Simulation summary

According to r²SCAN, a (110)-cut slab of AgZr2Hf (thickness ~9 Å, Nb replacing the outermost Zr atoms) has a calculated band gap of 0.00 eV.
At the r2SCAN-L level, the (100) face of CuTiZr (I4mm) (9.2 Å thick) shows a calculated band gap of 0.00 eV.
At the HSE06 level, the (010) face of AlAuCaSr (Amm2) (4.4 Å thick) shows a calculated band gap of 0.00 eV.
According to GW (G0W0@r2SCAN), the (10-10) face of Ca2H3Br (P-3m1) (10.0 Å thick) (remark: doubtful) has a calculated band gap of 3.98 eV.